When a Ga-on-Ti substitution adjacent to an O vacancy defect (Ga_{Ti}–Vac_{O}) in rutile titanium(IV) oxide in P4_2/mnm, tetragonal (charge 0, spin 1/2, about C1 symmetry, nucleus: O with 3 Ti at 1.86 to 2.01 Å, 2.01 Å from the atom with the most spin) is calculated with DD-PBE0 on HSE06 geometries (remark: the defect's images may have set the spin's place; the sign means little, as η is near 1), the nuclear quadrupole coupling constant of ¹⁷O is -1.18 MHz. When a Si-on-Hf substitution adjacent to a Zr-on-Hf substitution (Si_{Hf}–Zr_{Hf}) in hafnium(IV) oxide in Pca2_1, orthorhombic (charge -1, spin 1/2, about C1 symmetry, nucleus: O with 1 Si at 1.71 Å and 2 Hf at 2.11 to 2.23 Å, 1.71 Å from the atom with the most spin) is calculated with r2SCAN on HSE06 geometries (remark: the electron may be partly the host's own), the nuclear quadrupole coupling constant of ¹⁷O is 3.16 MHz and the Voronoi atomic spin population ρ is 0.047 electrons. When a Hf-on-Al substitution adjacent to the H interstitial (Hf_{Al}–H_{i}) in theta-aluminum(III) oxide (charge +1, spin 1/2, on the Al site with 6 O at a mean 1.93 Å, about Cs symmetry, nucleus: O with 3 Al at 1.77 to 1.88 Å, 2.88 Å from the atom with the most spin) is calculated with r2SCAN on HSE06 geometries (remark: this charge is never the stable one), the nuclear quadrupole coupling constant of ¹⁷O is 3.26 MHz and the Voronoi atomic spin population ρ is 0.049 electrons. We ran r2SCAN on HSE06 geometries on La on Hf's site next to Ti on Hf's site in HfZrO4 in Pc (polar orthorhombic phase, Hf and Zr in alternate (001) planes, charge 0, spin 1/2, about C1 symmetry, nucleus: O with 1 Hf at 2.13 Å, 1 Ti at 2.16 Å, 1 O at 2.23 Å and 1 Zr at 2.26 Å, with the most spin) (remark: a lower, rearranged state exists) and found that its nuclear quadrupole coupling constant of ¹⁷O is -8.48 MHz and its Voronoi atomic spin population ρ is 0.574 electrons. When an Ir-on-In substitution (Ir_{In}) in c-diindium trioxide (charge +2, spin 1, on the In site with 6 O at a mean 2.18 Å, about Ci symmetry, nucleus: O with 1 Ir at 1.91 Å and 3 In at 2.27 to 2.40 Å, 1.91 Å from the atom with the most spin, mean of 2 alike) is calculated with r2SCAN on HSE06 geometries, the nuclear quadrupole coupling constant of ¹⁷O is -3.27 MHz and the Voronoi atomic spin population ρ is 0.233 electrons. When a Ca-on-Y substitution adjacent to a Ca-on-Y substitution (Ca_{Y}–Ca_{Y}) in C-type yttrium sesquioxide (charge -1, spin 1/2, on the Y site with 6 O at a mean 2.28 Å and the Y site with 6 O at a mean 2.28 Å, about C1 symmetry, nucleus: O with 3 Y at 2.25 to 2.28 Å and 1 Ca at 2.31 Å, 2.93 Å from the atom with the most spin) is calculated with r2SCAN on HSE06 geometries (remark: this charge is never the stable one), the nuclear quadrupole coupling constant of ¹⁷O is -1.09 MHz and the Voronoi atomic spin population ρ is 0.075 electrons. We ran r2SCAN on HSE06 geometries on a Ca-on-Ga substitution adjacent to a Li-on-Ga substitution (Ca_{Ga}–Li_{Ga}) in beta-gallium sesquioxide in C2/m, monoclinic (charge 0, spin 1/2, on the Ga site with 4 O at a mean 1.84 Å and the Ga site with 6 O at a mean 2.00 Å, about C1 symmetry, nucleus: O with 1 O at 1.31 Å, 1 Li at 1.92 Å and 1 Ga at 2.00 Å, 1.31 Å from the atom with the most spin) and found that its nuclear quadrupole coupling constant of ¹⁷O is -14.4 MHz and its Voronoi atomic spin population ρ is 0.417 electrons. We ran r2SCAN on HSE06 geometries on a Ti-on-Zr substitution (Ti_{Zr}) in monoclinic zirconium(IV) oxide (charge -1, spin 1/2, about C1 symmetry, nucleus: O with 3 Zr at 2.13 to 2.23 Å and 1 Ti at 2.18 Å, 2.18 Å from the atom with the most spin) (remark: the sign means little, as η is near 1) and found that its nuclear quadrupole coupling constant of ¹⁷O is -0.77 MHz. We ran r2SCAN on HSE06 geometries on Fe on Ge's site in rutile GeO2 in P42/mnm (charge -1, spin 5/2, about D2h symmetry, nucleus: O with 2 Ge at 1.84 to 1.85 Å and 1 Fe at 1.96 Å, 1.96 Å from the atom with the most spin, mean of 4 alike) (remark: the sign means little, as η is near 1) and found that its nuclear quadrupole coupling constant of ¹⁷O is 6.11 MHz. When an Al-on-Si substitution adjacent to an Al-on-Si substitution (Al_{Si}–Al_{Si}) in zirconium(IV) silicate in I4_1/amd, tetragonal (charge -1, spin 1/2, about Cs symmetry, nucleus: O with 1 Al at 1.73 Å and 2 Zr at 2.05 to 2.20 Å, 2.78 Å from the atom with the most spin, mean of 2 alike) is calculated with r2SCAN on HSE06 geometries (remark: this charge is never the stable one; the sign means little, as η is near 1), the nuclear quadrupole coupling constant of ¹⁷O is 0.43 MHz. We ran r2SCAN on HSE06 geometries on a Hf-on-La substitution adjacent to an Y-on-La substitution (Hf_{La}–Y_{La}) in A-lanthanum sesquioxide (charge 0, spin 1/2, about C1 symmetry, nucleus: O with 1 Y at 2.23 Å and 3 La at 2.34 to 2.59 Å, part of the defect, 4.9 Å from the atom with the most spin) (remark: the sign means little, as η is near 1) and found that its nuclear quadrupole coupling constant of ¹⁷O is 0.92 MHz. When an Os-on-Mg substitution (Os_{Mg}) in magnesium monoxide (charge +2, spin 1, about D4h symmetry, nucleus: O with 1 Os at 1.98 Å and 5 Mg at 2.17 to 2.30 Å, 1.98 Å from the atom with the most spin, mean of 2 alike) is calculated with r2SCAN on HSE06 geometries, the nuclear quadrupole coupling constant of ¹⁷O is -3.36 MHz and the Voronoi atomic spin population ρ is 0.157 electrons. We ran r2SCAN on HSE06 geometries on Hf on Si's site next to S on O's site in α-quartz SiO2 in P3221 (charge +1, spin 1/2, about C1 symmetry, nucleus: O with 1 Si at 1.61 Å and 1 Hf at 1.89 Å, 2.9 Å from the atom with the most spin) and found that its nuclear quadrupole coupling constant of ¹⁷O is -2.67 MHz and its Voronoi atomic spin population ρ is 0.020 electrons.